Simulation summary

When a substitutional Ge impurity at the In site in InN (direction-averaged, q = +1, n_def = 1e20 cm⁻³, carrier-phonon scattering not included) is calculated with HSE06 (partly with r2SCAN force constants) + T-matrix and Boltzmann transport (remark: the same calculation in r2SCAN missed its lab check on dopants that give free carriers; the defect's scattering is probably a little low), the lattice thermal conductivity at 300 K (with only the defect's force-constant change) is 88.1 W/(m K).

When a substitutional Ga impurity at the In site in InAs (neutral charge state, defect density 1×10²⁰ cm⁻³) is calculated with HSE06 (partly with r2SCAN force constants) + T-matrix and Boltzmann transport (remark: the same calculation in r2SCAN missed its lab check), the lattice thermal conductivity at 300 K (with only the defect's mass change) is 24.8 W/(m K) and the lattice thermal conductivity at 300 K (with only the defect's force-constant change) is 24.9 W/(m K).

When Pt on Si's site in diamond cubic Si [Fd-3m] (neutral, 1e20 defects/cm³) is calculated with r2SCAN + T-matrix and Boltzmann transport (remark: this method missed its lab check; rough, as its electronic state depends on the k-points; rough, as an atom is too loosely held to be harmonic), the lattice thermal conductivity at 300 K (free paths limited by boundaries to 20 nm) is 11.7 W/(m K), the lattice thermal conductivity at 300 K (free paths limited by boundaries to 100 nm) is 19.5 W/(m K) and the lattice thermal conductivity at 300 K (free paths limited by boundaries to 1000 nm) is 24.1 W/(m K).

When a substitutional Co impurity at the Ga site in GaP (1 × 10^20 defects per cm^3, each with charge -1 and 3 unpaired electrons, no phonon scattering by free carriers) is calculated with r2SCAN + T-matrix and Boltzmann transport (remark: this method missed its lab check on dopants that give free carriers; leaves out scattering by the defect's spin or reorientation; the change in the bonds probably reaches beyond the atoms calculated), the lattice thermal conductivity at 300 K (with only the defect's mass change) is 100 W/(m K).

We ran HSE06 (partly with r2SCAN force constants) + T-matrix and Boltzmann transport on F on As's site in cubic BAs [F-43m] (charge -1, 1 unpaired electron, F relaxed off the site, no free-carrier scattering) (remark: the same calculation in r2SCAN missed its lab check on dopants that give free carriers; leaves out scattering by the defect's spin or reorientation; rough, as it's largely extrapolated to long waves) and found that its lattice thermal conductivity at 300 K (1e21 defects/cm³) is 36.9 W/(m K).

We ran PBEsol (partly with r2SCAN force constants) + T-matrix and Boltzmann transport on a substitutional Hf impurity at the Sn site in rutile SnO2 [#136] (defect charge q = 0, n_def = 1 × 10^20 cm^-3, orientation-averaged) (remark: the same calculation in r2SCAN missed its lab check) and found that its lattice thermal conductivity at 300 K (with only the defect's mass change) is 35.1 W/(m K) and its lattice thermal conductivity at 300 K (with only the defect's force-constant change) is 35.8 W/(m K).

When Ge on Al's site in zinc-blende AlP [F-43m] (charge +1, no free-carrier scattering, 1e20 defects/cm³) is calculated with HSE06 (partly with r2SCAN force constants) + T-matrix and Boltzmann transport (remark: the same calculation in r2SCAN missed its lab check on dopants that give free carriers), the lattice thermal conductivity at 300 K (with only the defect's mass change) is 62.2 W/(m K).

We ran HSE06 (partly with r2SCAN force constants) + T-matrix and Boltzmann transport on a substitutional Na impurity at the Hf site in monoclinic HfO2 [#14] (direction-averaged, q = -3, n_def = 1e20 cm⁻³, carrier-phonon scattering not included) (remark: the same calculation in r2SCAN missed its lab check on dopants that give free carriers; the host's anharmonic force constants fit less well than usual) and found that its lattice thermal conductivity at 300 K (with only the defect's mass change) is 12.2 W/(m K).

We ran HSE06 (partly with r2SCAN force constants) + T-matrix and Boltzmann transport on a substitutional Nb impurity at the Mg site in MgO (neutral defect with 3 unpaired electrons) (remark: the same calculation in r2SCAN missed its lab check; leaves out scattering by the defect's spin or reorientation) and found that its lattice thermal conductivity at 300 K (1e17 defects/cm³) is 54.8 W/(m K), its lattice thermal conductivity at 300 K (1e18 defects/cm³) is 54.6 W/(m K), its lattice thermal conductivity at 300 K (1e19 defects/cm³) is 52.4 W/(m K), its lattice thermal conductivity at 300 K (1e20 defects/cm³) is 41.2 W/(m K) and its lattice thermal conductivity at 300 K (1e21 defects/cm³) is 20.2 W/(m K).

We ran HSE06 (partly with r2SCAN force constants) + T-matrix and Boltzmann transport on a substitutional Si impurity at the In site in ZnInGaO4 [#160] (orientationally averaged, ordered configuration, 1×10²⁰ cm⁻³ defects in the +1 charge state, without scattering by free carriers) (remark: the same calculation in r2SCAN missed its lab check on dopants that give free carriers; the defect's scattering is probably a little low; the real, disordered material conducts heat much less well) and found that its lattice thermal conductivity at 300 K (free paths limited by boundaries to 20 nm) is 5.26 W/(m K), its lattice thermal conductivity at 300 K (free paths limited by boundaries to 100 nm) is 9.25 W/(m K) and its lattice thermal conductivity at 300 K (free paths limited by boundaries to 1000 nm) is 15.7 W/(m K).

When a substitutional As impurity at the Ga site in α-Ga2O3 (+2 charge state, excluding phonon scattering by free carriers, isotropic average) is calculated with HSE06 (partly with r2SCAN force constants) + T-matrix and Boltzmann transport (remark: the same calculation in r2SCAN missed its lab check on dopants that give free carriers; the defect's scattering is probably a little low), the lattice thermal conductivity at 300 K (1e17 defects/cm³) is 14.7 W/(m K), the lattice thermal conductivity at 300 K (1e18 defects/cm³) is 14.7 W/(m K), the lattice thermal conductivity at 300 K (1e19 defects/cm³) is 14.6 W/(m K), the lattice thermal conductivity at 300 K (1e20 defects/cm³) is 13.8 W/(m K) and the lattice thermal conductivity at 300 K (1e21 defects/cm³) is 10.2 W/(m K).

We ran r2SCAN + T-matrix and Boltzmann transport on substitutional H in cubic diamond (C) (charge state +1, off-center H, free-carrier scattering neglected, defect concentration 1×10²⁰ cm⁻³) (remark: this method missed its lab check on dopants that give free carriers) and found that its lattice thermal conductivity at 300 K (with only the defect's mass change) is 1660 W/(m K) and its lattice thermal conductivity at 300 K (with only the defect's force-constant change) is 609 W/(m K).

When Na in an interstitial position in GaAs (defects of charge +1 at 1 × 10²⁰ cm⁻³, no scattering by free electrons or holes) is calculated with r2SCAN + T-matrix and Boltzmann transport (remark: this method missed its lab check on dopants that give free carriers; the defect's scattering is probably a little low), the lattice thermal conductivity at 300 K (free paths limited by boundaries to 20 nm) is 5.67 W/(m K), the lattice thermal conductivity at 300 K (free paths limited by boundaries to 100 nm) is 11.9 W/(m K) and the lattice thermal conductivity at 300 K (free paths limited by boundaries to 1000 nm) is 22.4 W/(m K).

When a substitutional S impurity at the N site in beta-Si3N4 (N site at Wyckoff 2c (3-fold axis), q = +1, without phonon–carrier scattering, defect density 1e20 cm⁻³, orientational average) is calculated with HSE06 (partly with r2SCAN force constants) + T-matrix and Boltzmann transport (remark: the same calculation in r2SCAN missed its lab check on dopants that give free carriers; this method makes the pure crystal's conductivity far too high), the lattice thermal conductivity at 300 K (with only the defect's mass change) is 167 W/(m K).

When a substitutional Sb impurity at the Si site in zinc blende GeSi (ordered cell, defect charge +1, defect density 1e20 cm⁻³, scattering by free carriers not included) is calculated with r2SCAN + T-matrix and Boltzmann transport (remark: this method missed its lab check on dopants that give free carriers; the real, disordered material conducts heat much less well), the lattice thermal conductivity at 300 K (free paths limited by boundaries to 20 nm) is 8.41 W/(m K), the lattice thermal conductivity at 300 K (free paths limited by boundaries to 100 nm) is 17.9 W/(m K) and the lattice thermal conductivity at 300 K (free paths limited by boundaries to 1000 nm) is 31.4 W/(m K).

When Ni in an interstitial position in AlN (direction-averaged value for charge-neutral defects) is calculated with r2SCAN + T-matrix and Boltzmann transport (remark: this method missed its lab check), the lattice thermal conductivity at 300 K (1e17 defects/cm³) is 343 W/(m K), the lattice thermal conductivity at 300 K (1e18 defects/cm³) is 334 W/(m K), the lattice thermal conductivity at 300 K (1e19 defects/cm³) is 281 W/(m K), the lattice thermal conductivity at 300 K (1e20 defects/cm³) is 152 W/(m K) and the lattice thermal conductivity at 300 K (1e21 defects/cm³) is 50.8 W/(m K).

When a substitutional La impurity at the Si site in 3C-SiC (defects of charge -1 at 1 × 10²⁰ cm⁻³, no scattering by free electrons or holes) is calculated with r2SCAN + T-matrix and Boltzmann transport (remark: this method missed its lab check on dopants that give free carriers; the defect's scattering is probably a little low; may not be converged in the phonon mesh), the lattice thermal conductivity at 300 K (free paths limited by boundaries to 20 nm) is 29.8 W/(m K), the lattice thermal conductivity at 300 K (free paths limited by boundaries to 100 nm) is 64.3 W/(m K) and the lattice thermal conductivity at 300 K (free paths limited by boundaries to 1000 nm) is 97.0 W/(m K).

We ran PBEsol (partly with r2SCAN force constants) + T-matrix and Boltzmann transport on a substitutional As impurity at the In site in InP (neutral charge state, defect density 1×10²⁰ cm⁻³) (remark: the same calculation in r2SCAN missed its lab check; from a small supercell, whose images affect the defect strongly) and found that its lattice thermal conductivity at 300 K (with only the defect's mass change) is 39.4 W/(m K) and its lattice thermal conductivity at 300 K (with only the defect's force-constant change) is 16.4 W/(m K).

When a substitutional O impurity at the Sb site in AlSb (charge state -1, off-center O, free-carrier scattering neglected, defect concentration 1×10²⁰ cm⁻³) is calculated with HSE06 (partly with r2SCAN force constants) + T-matrix and Boltzmann transport (remark: the same calculation in r2SCAN missed its lab check on dopants that give free carriers; the defect's scattering is probably a little low), the lattice thermal conductivity at 300 K (with only the defect's force-constant change) is 11.9 W/(m K).

When a substitutional Cd impurity at the Zn site in ZnO (direction-averaged value for charge-neutral defects) is calculated with r2SCAN + T-matrix and Boltzmann transport (remark: this method missed its lab check), the lattice thermal conductivity at 300 K (1e17 defects/cm³) is 48.1 W/(m K), the lattice thermal conductivity at 300 K (1e18 defects/cm³) is 47.7 W/(m K), the lattice thermal conductivity at 300 K (1e19 defects/cm³) is 44.8 W/(m K), the lattice thermal conductivity at 300 K (1e20 defects/cm³) is 33.8 W/(m K) and the lattice thermal conductivity at 300 K (1e21 defects/cm³) is 17.0 W/(m K).

When a substitutional K impurity at the In site in cubic In2O3 (1 × 10²⁰ cm⁻³ defects in the -2 charge state on S6 indium sites, excluding phonon scattering by free carriers) is calculated with HSE06 (partly with r2SCAN force constants) + T-matrix and Boltzmann transport (remark: the same calculation in r2SCAN missed its lab check on dopants that give free carriers), the lattice thermal conductivity at 300 K (with only the defect's mass change) is 12.4 W/(m K).

We ran r2SCAN + T-matrix and Boltzmann transport on a substitutional Fe impurity at the Al site in α-Al2O3 (q = +2, S = 3/2, n_def = 1×10²⁰ cm⁻³, without phonon–carrier scattering, orientational average) (remark: this method missed its lab check on dopants that give free carriers; leaves out scattering by the defect's spin or reorientation) and found that its lattice thermal conductivity at 300 K (with only the defect's mass change) is 36.4 W/(m K).

We ran r2SCAN + T-matrix and Boltzmann transport on a substitutional B impurity at the Be site in wurtzite BeO [#186] (charge state -1, off-center B, free-carrier scattering neglected, defect concentration 1×10²⁰ cm⁻³) (remark: this method missed its lab check on dopants that give free carriers; the defect's scattering is probably a little low) and found that its lattice thermal conductivity at 300 K (perpendicular to c) is 127 W/(m K) and its lattice thermal conductivity at 300 K (along c) is 147 W/(m K).

When W on B's site in zinc-blende BP [F-43m] (charge +1, 2 unpaired electrons, no free-carrier scattering, 1e20 defects/cm³) is calculated with HSE06 (partly with r2SCAN force constants) + T-matrix and Boltzmann transport (remark: the same calculation in r2SCAN missed its lab check on dopants that give free carriers; leaves out scattering by the defect's spin or reorientation; from a small supercell, whose images affect the defect strongly), the lattice thermal conductivity at 300 K (with only the defect's mass change) is 133 W/(m K) and the lattice thermal conductivity at 300 K (with only the defect's force-constant change) is 192 W/(m K).

We ran PBEsol (partly with r2SCAN force constants) + T-matrix and Boltzmann transport on a substitutional Pb impurity at the Ga site in GaN (direction-averaged, q = +1, n_def = 1e20 cm⁻³, carrier-phonon scattering not included) (remark: the same calculation in r2SCAN missed its lab check on dopants that give free carriers; the defect's scattering is probably a little low; from a small supercell, whose images affect the defect strongly) and found that its lattice thermal conductivity at 300 K (free paths limited by boundaries to 20 nm) is 16.2 W/(m K), its lattice thermal conductivity at 300 K (free paths limited by boundaries to 100 nm) is 34.6 W/(m K) and its lattice thermal conductivity at 300 K (free paths limited by boundaries to 1000 nm) is 58.5 W/(m K).